Simulation summary

crystal & space group & functional & ΔH_f [eV atom⁻¹] & measured \\
\hline
MnAs & Pnma & PBEsol & -0.33 & MnAs (NiAs type, P63/mmc): formation enthalpy = -57.7 kJ/mol, or -0.299 eV/atom (298 K) \\